DFT results

Within r²SCAN, CuNi₂Pd₂ (I4/mmm) is found to have a ΔHf of -0.02 eV atom⁻¹. Within r2SCANh, alpha-manganese(IV) oxide is found to have a ΔHf of -1.90 eV atom⁻¹. As measured, MnO2 (pyrolusite, β, P42/mnm) has a formation enthalpy of -520.03 kJ/mol.